Crystal; Space group; Theory; Result
MnRaN2; Cmce; r2SCAN; magnitude of the spin contribution to the manganese magnetic moment in the presence of SOC 1.98 μB
Np3Te4; I-43d; r²SCAN+rVV10; "magnitude of the spin contribution to the neptunium magnetic moment in the presence of SOC 3.86 μB; net spin magnetic moment including spin–orbit interaction 12.61 μB per formula unit"
Pt6CrZr; P4/mmm; r2SCAN; magnitude of the spin contribution to the chromium magnetic moment in the presence of SOC 3.36 μB
Fr2CrSe2; Ibam; r²SCAN+rVV10; magnitude of the spin contribution to the chromium magnetic moment in the presence of SOC 3.37 μB